Computed values

Within hybrid DFT (HSE06), zirconium-site gold (Au_{Zr}) in baddeleyite (zirconium(IV) oxide) (charge -2, spin 1/2, about C1 symmetry, nucleus: Au with 4 O at 2.06 to 2.22 Å, part of the defect and with the most spin) (remark: transition-metal guests' couplings missed their lab check; the orbital term is left out, and may be large) is found to have an isotropic ¹⁹⁷Au hyperfine coupling a of -198 MHz and an axial ¹⁹⁷Au hyperfine coupling b (A∥ = a + 2b) of -25.5 MHz.